Ir5Rh3 (No. 123) | r2SCAN meta-GGA | mean atomic volume 14.0 Å3/atom
Na2LuScO4 (C2/m) | r²SCAN+rVV10 | mean atomic volume 12.2 Å3/atom
CaV2O6 (C2/m) | r²SCAN+rVV10 | mean atomic volume 13.4 Å3/atom
C11Cd8V16 (No. 10) | r2SCAN meta-GGA | mean atomic volume 12.3 Å3/atom
As9SbTi2W3 (No. 12) | r2SCAN meta-GGA | mean atomic volume 17.7 Å3/atom
BiO2SSb (No. 11) | r²SCAN+D4 | mean atomic volume 20.0 Å3/atom
GaLiSn (No. 186) | r2SCAN meta-GGA | mean atomic volume 20.9 Å3/atom
K2O4Re (No. 139) | r2SCAN meta-GGA | mean atomic volume 14.6 Å3/atom
CuMgO10Se3Te (No. 2) | r²SCAN+U+rVV10 | mean atomic volume 13.4 Å3/atom
Y3NbO7 (C2221) | HSE06 hybrid DFT | mean atomic volume 13.2 Å3/atom
Ti6Nb2N8Te (Cmmm), no spin | r2SCAN meta-GGA | mean atomic volume 12.7 Å3/atom
Cd4PoSe3 (No. 121) | r2SCAN meta-GGA | mean atomic volume 30.9 Å3/atom